Simulation summary

[DFT-r2SCAN] LiEuTiO4 in Pbcm: average Bader charge of Li = 0.90 e, average Bader charge of Eu = 2.06 e, average Bader charge of Ti = 2.31 e, average Bader charge of O = -1.32 e
[r²SCAN+rVV10] AuLa4TeSe2 in P2/m, No. 10: electric field gradient (EFG) V_zz at tellurium nuclei = 2.61 ×10²¹ V/m², EFG asymmetry parameter η at the Te site = 0.30
[r²SCAN+U] Sr3CoIrO6 in C2/c: elastic tensor component C46 = -7.3 GPa
[DFT-r2SCAN] CuPt3Zr2Si4 in P-4m2, No. 115: zirconium 4d density of states at the Fermi energy per eV per zirconium atom = 0.75, platinum 5d density of states at the Fermi energy per eV per platinum atom = 0.14, copper 3d density of states at the Fermi energy per eV per copper atom = 0.13, silicon 3p density of states at the Fermi energy per eV per silicon atom = 0.12
[DFT-r2SCAN] RhLaF6 in R-3, No. 148: band gap pressure coefficient = 27.1 meV/GPa, calculated band gap volume deformation potential = -0.44 eV, calculated V(∂E_g^dir/∂V) = -0.74 eV, bulk modulus = 16.4 GPa
[DFT-r2SCAN] LaCuAlSi2 in I-4m2: Drude plasma frequency = 4.82 eV, root-mean-square Fermi velocity = 6.51 ×10⁵ m/s, product of electrical resistivity ρ and carrier mean free path λ = 14.3 ×10⁻¹⁶ Ω m², lowest Drude plasma frequency = 3.78 eV, maximum plasma energy ħω_p = 6.42 eV, resistivity × MFP along the best axis = 8.25 ×10⁻¹⁶ Ω m²
[DFT-r2SCAN] Ta2B in I4/mcm, No. 140 (remark: metallic, and in good metals electrons carry most of the heat): bulk modulus divided by modulus of rigidity = 1.35, longitudinal sound velocity = 5.84 km/s, transverse sound velocity = 3.57 km/s, v_m = 3.94 km/s, Debye temperature T_D = 492 K, minimum lattice thermal conductivity κ_min = 1.3 W/(m·K); vs expt.: Debye temperature = 328 K (calorimetric, traces of γ-TaB, low-temperature specific heat)
[DFT-HSE06] CrTa2SeS5 in Cm: calculated VBM–CBM gap = 0.00 eV
[r²SCAN+rVV10] C4HBr2NO2 in P21/c, No. 14: electron effective mass at 2° from c* = 4.7 m_e, electron effective mass m_e* along the b direction = 4.8 m_e, m_e* at 2° from a = 27 m_e
[r²SCAN+U+rVV10] Rb3HgMn2Br9 in P-3m1: V/N = 31.4 Å^3/atom
[DFT-r2SCAN] TbAlTeO6 in P312 (remark: 4f levels left out): calculated VBM–CBM gap = 4.32 eV
[r²SCAN+rVV10] CrMn2S6 in C2/m, No. 12: net magnetization = 0.57 T, spin polarization at E_F = 66 %